First-principles data

Calculations on Y3ZrSb4 (Cmmm, no. 65) with r2SCAN+rVV10 yield a wavelength (dip in reflectance) of 460 nm and a reflectance (dip in reflectance) of 38 %.
With HSE, we obtain for beta-LiFePO4 a calculated least direct gap of 4.27 eV.
With r²SCAN, we obtain for TiRhIrPt (Pmmm, no. 47) an electrons per atom (filled shells, Ti 3d) of 2.8, a band centre from the Fermi level (filled shells, Ti 3d) of -2.72 eV, an electrons per atom (filled shells, Rh 4d) of 8.2, a band centre from the Fermi level (filled shells, Rh 4d) of -2.99 eV, an electrons per atom (filled shells, Ir 5d) of 7.9 and a band centre from the Fermi level (filled shells, Ir 5d) of -3.17 eV.
With r2SCAN+rVV10, we obtain for SrGa2Sb2 (R-3m) an interband ε2 (0.5 eV) of 1.2, an interband ε2 (0.75 eV) of 1.7, an interband ε2 (1 eV) of 2.2, an interband ε2 (1.25 eV) of 3.0, an interband ε2 (1.5 eV) of 5.1 and an interband ε2 (2 eV) of 11.